## 4H-SiC [P63mc], Nb on Si's site, 4H polytype, quasi-cubic (k) Si site, charge -1, 2 unpaired electrons, no free-carrier scattering, 1e20 defects/cm³, 300 K, relaxation-time approximation
HSE06 (partly with r2SCAN force constants) + T-matrix and Boltzmann transport results
remark: the same calculation in r2SCAN missed its lab check on dopants that give free carriers; the defect's scattering is probably a little low; leaves out scattering by the defect's spin or reorientation; rough, as its electronic state depends on the k-points
frequency up to which the spectral thermal conductivity integrates to 50% of κ$_{lat}$: 2.5 THz
mean free path below which phonons carry 50% of the heat: 1400 nm